Simulation summary

According to DFT (PBEsol), cubic BaWO$_{3}$ (Pm-3m) has a near-Fermi-level density of states (DOS, window half-width ≈ 0.2 eV) of 0.328 states/eV per atom. According to DFT (PBE), SiC (Pmma) has a near-Fermi-level density of states (DOS, window half-width ≈ 0.2 eV) of 0.239 states/eV per atom and an average Fermi velocity of 7.551 10⁵ m/s. At the DFT (PBEsol) level, FeCoPdAu (Pmmm) shows a near-Fermi-level density of states (DOS, window half-width ≈ 0.2 eV) of 0.862 states/eV per atom, an average Fermi velocity of 3.118 10⁵ m/s, a degree of spin polarisation around E$_{F}$ of -67.69 % and a maximum site-projected spin moment of 2.986 μ_B. According to TPSS, orthorhombic W$_{3}$Ge$_{2}$Si$_{4}$ (Fmm2) ((010) biaxial strain, ε = +0.8%) (remark: doubtful) has a near-Fermi-level density of states (DOS, window half-width ≈ 0.2 eV) of 0.125 states/eV per atom. According to DFT (PBE), theta-CuGa$_{2}$ ((001) biaxial strain, ε = -2.25%) has a near-Fermi-level density of states (DOS, window half-width ≈ 0.2 eV) of 0.272 states/eV per atom, an average Fermi velocity of 10.83 10⁵ m/s and an average in-plane stress (tensile positive) of -3.195 GPa. According to RPBE, monoclinic Ta$_{2}$NbCN$_{2}$ (Pm) has a near-Fermi-level density of states (DOS, window half-width ≈ 0.2 eV) of 0.224 states/eV per atom. According to DFT-LDA, monoclinic AgIn (C2/m) (ε$_{biax}$ = -3.6% in the (001) plane, all other strains zero) has a near-Fermi-level density of states (DOS, window half-width ≈ 0.2 eV) of 0.299 states/eV per atom and an average Fermi velocity of 12.35 10⁵ m/s. According to DFT (PBEsol), trigonal CoPdCu (P-3m1) has a near-Fermi-level density of states (DOS, window half-width ≈ 0.2 eV) of 0.943 states/eV per atom, a degree of spin polarisation around E$_{F}$ of -62.08 % and a maximum site-projected spin moment of 1.733 μ_B. According to vdW-DF-cx, rhombohedral CaZrPd$_{4}$Bi$_{2}$ (R-3m) (external pressure of 8 GPa) has a near-Fermi-level density of states (DOS, window half-width ≈ 0.2 eV) of 0.257 states/eV per atom. At the DFT (PBEsol) level, gold shows a near-Fermi-level density of states (DOS, window half-width ≈ 0.2 eV) of 0.283 states/eV per atom, an average Fermi velocity of 13.39 10⁵ m/s, a G$_{Hill}$ of 24.75 GPa, a Young's modulus (Voigt–Reuss–Hill average) of 70.94 GPa, an elastic stiffness constant C$_{11}$ of 194.6 GPa and an elastic stiffness constant C$_{12}$ of 167.2 GPa. Measurements on Au (Fm-3m) find a shear modulus of 27.8 GPa (298 K), a Young's modulus of 78 GPa (fcc), a C11 of 192.44 GPa (single crystal, 296.5 K) and a C12 of 157 GPa (fcc, single crystal, 298 K). At the DFT (PBEsol) level, tetragonal Nb$_{3}$Ga$_{2}$ (P4/mbm) shows a near-Fermi-level density of states (DOS, window half-width ≈ 0.2 eV) of 0.413 states/eV per atom. According to r2SCAN meta-GGA, tetragonal TaCoNiAl (P4mm) has a near-Fermi-level density of states (DOS, window half-width ≈ 0.2 eV) of 0.641 states/eV per atom and an average Fermi velocity of 3.720 10⁵ m/s.